r²SCAN gives Cr2Co4P3 in Pm a shear modulus of 112 GPa and a Young's modulus of 282 GPa. r2SCAN+rVV10 predicts that Pt3CuSnGe3 in Pm has a volume of 17.0 Å³ per atom. r²SCAN gives ordered Zr2.5Ti0.5N in Pmmm a theoretical band gap of 0.00 eV. r2SCAN+U predicts that Fe3GaRh2O9 in R-3c has a density of 6.07 g/cm³ and an energy above competing phases of 64 meV/atom. r2SCAN+U gives Cu3HgMnSbO6 in P1 a net moment of 0.00 μB per atom. r2SCAN+rVV10 predicts that Zn3TeSe2 in I-4m2 has a bulk modulus of 62 GPa. r2SCAN+U gives PbCu2O4 in I41/a a density of 8.67 g/cm³. r²SCAN gives Ti4O3N2 in C2/m a density of 4.89 g/cm³, an energy above competing phases of 12 meV/atom, a cohesive energy of 6.70 eV/atom and a states at Fermi level of 0.31 per eV per atom. r2SCAN+rVV10 gives TiRuTeO7 in P21 an energy of formation of -1.77 eV per atom. r2SCAN+U gives Cu8Fe4Sc4Ti2O21 in P1 (remark: the magnetic order is undecided) a largest atomic moment of 4.02 μB, a magnetisation of 0.20 T and a lead of parallel spins over the best other order of -153 meV per magnetic atom. r2SCAN+rVV10 predicts that YSbSe4 in P-3m1 has a net moment of 0.00 μB per atom. r²SCAN predicts that Cs10Ge4MoS16 in Cm has a shear modulus of 5 GPa and a Young's modulus of 12 GPa. r²SCAN predicts that the (10-11) surface of NbWFe4 in P63mc has a surface energy of 2.87 J/m². r²SCAN gives Lu2BeO4 in Fddd an energy of formation of -3.46 eV per atom. r²SCAN gives corundum-type indium oxide (01-12) a surface energy of 1.32 J/m². HSE06 fit to orders, Monte Carlo predicts that Li15Mn4O(PO4)3P4 in P-42m (transition: Néel) has a Néel temperature by the fit to orders in HSE06 of 380 K. r²SCAN predicts that WCuSi2 in P4/nmm has an energy of formation of -0.19 eV per atom. r²SCAN gives Hg3AuSi2OF13 (1-10) in P1 (remark: may be polar) a surface energy of 0.36 J/m². GGA-PBEsol gives CaMgCo2N2 in P-4m2 an energy of formation of -0.53 eV per atom. r2SCAN+rVV10 gives WRh3As5 in C2/m a volume of 17.1 Å³ per atom. r²SCAN gives CuMgGe3N5 in Cmcm a theoretical least direct gap of 0.84 eV. r2SCAN+rVV10 predicts that Mo2PN4 in Fd-3m has an energy of formation of -0.60 eV per atom. r2SCAN+rVV10 gives AgSiTe2 in P-1 a volume of 30.7 Å³ per atom. r2SCAN+rVV10 predicts that Y2Sc2ZrP3 in Imm2 has a net moment of 0.00 μB per atom. r2SCAN+rVV10 predicts that chalcopyrite ZnSnN2 in I-42d has a density of 6.57 g/cm³, an energy above competing phases of 7 meV/atom and a cohesive energy of 3.80 eV/atom. r2SCAN+rVV10 predicts that Ca4HfSi4O14·5H2O in P1 has a volume of 10.2 Å³ per atom. r²SCAN predicts that ErMnSi in P4/nmm (remark: 4f moments left out) has a lead of parallel spins over the best other order of -154 meV per magnetic atom. r²SCAN gives CsCuHfS3 in Pnma a net moment of 0.00 μB per atom. r²SCAN predicts that Nb4GaC3 (10-10) in P63/mmc has a work function of 3.82 eV. r²SCAN predicts that ZnIn2SiN4 in I-4 has an energy of formation of -0.48 eV per atom. r²SCAN gives Cu5Si3 in P-3m1 an energy of formation of 0.02 eV per atom. r²SCAN predicts that Cu2RhO2F in P-1 has a density of 6.55 g/cm³, an energy above competing phases of 50 meV/atom, a cohesive energy of 4.24 eV/atom and a states at Fermi level of 0.14 per eV per atom.